Calculated properties

[r2SCAN+rVV10] initially bare Al(100), after adsorbing 9.4 F per nm², 1.27 nm² cell (remark: a rebuilt layer, which a real surface needn't reach; this method missed its lab check on level shifts): surface work function = 5.61 eV, change in work function from the unmodified surface = 1.19 eV
[CCSD(T)//ωB97X-D3(BJ)] gaseous SbH2(NEtMe), name: (ethylmethylamido)dihydridoantimony (remark: not checked against measurements; the ion is at best metastable): adiabatic ionisation potential (AIP) = 7.57 eV, electron affinity E(optimized neutral) − E(optimized anion) = -0.23 eV, vertical detachment energy of the anion = 0.90 eV
[PW6B95-D3(BJ)//ωB97X-D3(BJ)] reactant complex of the gas-phase ligand exchange IrCp(CO)2 + Al(CH3)3 → Ir(CH3)(CO)2 + Al(CH3)2Cp, calculated as a singlet (remark: not checked against measurements): enthalpy relative to the separated reactants at 298 K = -63.5 kJ mol⁻¹
[HSE06] alpha-quartz SiO2 (P3_221, #154), copper-on-silicon substitution, charge +1, spin 2, about C2 symmetry, nucleus: O with 2 Si at 1.59 to 1.63 Å, 4.29 Å from the atom with the most spin, mean of 2 alike (remark: a lower, rearranged state exists): ¹⁷O principal hyperfine coupling constant (smallest in magnitude) = 1.70 MHz, intermediate-magnitude principal value of the ¹⁷O hyperfine tensor = 1.84 MHz, oxygen-17 hyperfine interaction tensor eigenvalue farthest from zero = -5.78 MHz, core contribution to the ¹⁷O Fermi contact term = 2.03 MHz
[ωB97X-D3(BJ)] gaseous GaMe2Cl⁺, doublet, cation of: chlorodimethylgallium: stockholder (Hirshfeld) charge on Ga = 0.69 e, least positive Hirshfeld charge on one methyl ligand = 0.09 e, most positive Hirshfeld charge of an individual coordinated methyl group = 0.28 e, stockholder (Hirshfeld) charge on Cl = -0.06 e, unpaired spin population on gallium from Hirshfeld analysis = 0.14, lowest spin population on any one methyl ligand from Hirshfeld analysis = 0.12
[transition-state theory on r2SCAN+rVV10] Si(100)-(2×1) with H-Si-Si-H surface dimers (one H per dimer atom), reaction Si-H* + EtOH → Si-OEt* + H2 (EtOH = ethanol), 1.18 nm² supercell, gas pressure 10 Pa (remark: this method missed its lab check on sticking probabilities; with estimated vibrations): log10 of the attempt frequency for reaction from the adsorbed state in s⁻¹ at 250 °C = 11.7, log10(k/s⁻¹) from the adsorbed state at 250 °C = -0.7
[ωB97M-V//ωB97X-D3(BJ)] gaseous BMe(OtBu), name: (tert-butoxo)(methyl)boron: B 2p component of the MO hosting the attached electron after geometry relaxation of the anion = 39 %, B 2s component of the MO hosting the attached electron after geometry relaxation of the anion = 26 %, H 1s component of the MO hosting the attached electron after geometry relaxation of the anion = 7 %, O 2p component of the MO hosting the attached electron after geometry relaxation of the anion = 5 %, C 2p component of the MO hosting the attached electron after geometry relaxation of the anion = 4 %, weight of the relaxed anion's excess-electron orbital outside the span of the occupied free-atom shells = 16 %
[transition-state theory on optB88-vdW//r2SCAN+rVV10 (no better than guessing on published processes)] bare Ru(0001) versus α-cristobalite SiO2(101) with 4.9 single silanols per nm², initial uptake of bis(ethylcyclopentadienyl)ruthenium after the inhibitor (dimethylamino)trimethylsilane (100 Pa; a full layer wherever it stays), precursor pressure of 10 Pa (remark: r2SCAN+rVV10 missed its lab check on sticking probabilities; first steps on ideal surfaces, not a film's selectivity; this approach missed its lab check on selectivity; uptake on Ru(0001) is rough; uptake on hydroxylated cristobalite may be too high): log10 of the uptake rate on Ru(0001) over that on hydroxylated cristobalite (150 °C) = 39.1, log10 of the uptake rate on Ru(0001) over that on hydroxylated cristobalite (250 °C) = 31.9, log10 of the uptake rate on Ru(0001) over that on hydroxylated cristobalite (350 °C) = 27.1
[r2SCAN+rVV10 on rescaled PBEsol geometries] Cu (Fm-3m), solute Al on the (111) surface, unreconstructed, with the A step (close-packed, with a square microfacet), on the vicinal (557) surface with terraces 12.4 Å wide, one Al per 7.6 Å of step, relative to Al in place of a top-layer Cu atom in the terrace's middle (remark: not checked against measurements): relative energy of the solute on a step-edge Cu lattice site = 0.09 eV, substitutional site energy at a surface-layer Cu position at the step bottom = 0.10 eV, E_site (solute adatom attached to the step, μ_Cu = E_bulk per atom) = 0.45 eV, E_site (solute adatom on the terrace, μ_Cu = E_bulk per atom) = 1.32 eV
[LDA] wurtzite AlN with substitutional Ca on 18.8% of cations, charge-compensated by N vacancies on 6.25% of the N sublattice, fully relaxed, single Al39Ca9N45 SQS: basal-plane static dielectric constant at fixed strain = 9.77, static k value along c at fixed strain = 15.04
[r2SCAN+rVV10//rev-vdW-DF2] SiH2I* dissociation into SiH2* and I* on the Si-terminated C49-TiSi2(021) surface (a < c < b) (remark: the same calculation in rev-vdW-DF2 missed its lab check): activation energy from the adsorbed reactant = 0.40 eV
[r2SCAN+rVV10//rev-vdW-DF2] CH3CH(CH3)CH3* on Al/Rh-terminated RhAl(110) (remark: the same calculation in rev-vdW-DF2 missed its lab check on binding energies): adsorption free energy in the harmonic approximation at 200 °C and 10 Pa = 0.54 eV, adsorption free energy in the harmonic approximation at 300 °C and 10 Pa = 0.76 eV, adsorption free energy in the harmonic approximation at 400 °C and 10 Pa = 0.98 eV
[RPBE//r2SCAN+rVV10] (110) surface of molybdenum carrying 3.6 F per nm² on the terrace, etch step *MoOF2 + *F → MoOF3(g) (the Mo is an adatom, and takes F from the terrace), 1.12 nm² surface cell (remark: not checked against measurements; a structure isn't fully relaxed): reverse activation energy from the adsorbed products = 0.13 eV
[HSE06] O vacancy near the interface between monoclinic HfO2(001) and amorphous SiO2, HfO2 on top, 0.8 Å from interface 2 on the m-HfO2 side, 2-fold Hf-coordinated site (remark: one site in one model; a lower electronic state wasn't relaxed; this method missed its lab check): effective correlation energy U_eff at charge state -1 = 0.49 eV
[LAK + Boltzmann transport with a constant mean free path] Heusler ScCu2Ga (Fm-3m), r2SCAN structure (remark: not checked against measurements): relative resistivity change in a transverse magnetic field (orbital effect, averaged over three axes, B times mean free path of 100 T nm) = 0.75 %, relative resistivity change in a transverse magnetic field (orbital effect, averaged over three axes, B times mean free path of 1000 T nm) = 42 %, three-axis-averaged longitudinal orbital magnetoresistance at Bλ = 100 T·nm = 0.24 %, three-axis-averaged longitudinal orbital magnetoresistance at Bλ = 1000 T·nm = 4.4 %
[rev-vdW-DF2] reaction CH3O* + NH3* → CH3OH* + NH2* on N-terminated ε-TaN(10-11) (remark: this method missed its lab check): activation energy Ea (reference: reactants adsorbed separately) = 1.31 eV
[optB88-vdW//r2SCAN+rVV10] a-TiO2 with an OH site density of 4.1 sites/nm², reaction O-[C4H12NSi]* + Ti(NMe2)4 → O-Ti(NMe2)3* + [C4H12NSi]NMe2* (Ti(NMe2)4 = tetrakis(dimethylamido)titanium) at a full inhibitor layer of bis(dimethylamino)dimethylsilane (bound by SiMe2(NMe2)2 + H* → SiC4H12N* + C2H7N; 2.0 per nm²), less one molecule per cell,, 1.46 nm² supercell (remark: not checked against measurements; one patch of a glass that a learned potential made): reaction energy before product desorption, relative to the separated reactants = -1.35 eV
[harmonic transition-state theory on RPBE//rev-vdW-DF2] CH3CH* → CH3* + CH* reaction on silicon-terminated MnP-type RhSi(011) (axes b < a < c): log10 of the forward rate coefficient in s⁻¹ at 200 °C = -8.0, log10 of the forward rate coefficient in s⁻¹ at 300 °C = -4.3, log10 of the forward rate coefficient in s⁻¹ at 400 °C = -1.7, log10(k_rev/s⁻¹) at 300 °C, per site at unit coverages = -3.3
[HSE06+rVV10 on r2SCAN+rVV10 geometries] Ni single atom + V_S(top) in free-standing 1H-WS2 monolayer, relaxed adsorption geometry, approach from above, periodic sheet of 80 atoms: HOMO energy relative to the vacuum level on the atom's side = -6.03 eV, lowest unoccupied eigenvalue aligned to the electrostatic vacuum potential on the atom's side = -4.10 eV
[r2SCAN] O vacancy binding two H atoms in amorphous In-Zn-O (In:Zn = 1:2), mean of the values at the individual sites (remark: a learned potential made the glass; not checked against measurements): minimum single-hop migration barrier of H among metal sites, q = 0 = 0.67 eV
[RPBE//r2SCAN+rVV10] (110)-oriented ZnF2 surface, reaction Zn(CO)* + CO(g) → Zn(CO)2* at a top Zn atom (originally bonded to 5 F), 1.65 nm² surface cell (remark: not checked against measurements; a state may be metastable): reaction energy of the ligand's uptake = 0.84 eV
[r2SCAN] C15 CuBe2 (remark: not checked against measurements): specific Sharvin conductance, (001) plane = 0.573 ×10¹⁵ S/m², specific Sharvin conductance, (110) plane = 0.560 ×10¹⁵ S/m², specific Sharvin conductance, (111) plane = 0.552 ×10¹⁵ S/m², average Sharvin conductance per unit area over all plane orientations = 0.563 ×10¹⁵ S/m²
[RPBE//rev-vdW-DF2] SiClCH2CHCH2* on Si-terminated NiSi2(111) (remark: the same calculation in rev-vdW-DF2 missed its lab check): formation energy w.r.t. CH4(g) + SiH4(g) + HCl(g) + H2(g) = 2.36 eV
[r2SCAN+rVV10//rev-vdW-DF2] reaction Al(CH3CH(CH2)CH3)2* → Al(CH3CH(CH2)CH3)* + CH3CH(CH2)CH3* on Al-terminated γ-TiAl(110) (remark: the same calculation in rev-vdW-DF2 missed its lab check; no saddle, as the path falls straight to the products; the slab's lower magnetic state isn't used): proposed-path barrier height above the adsorbed initial state = 0.02 eV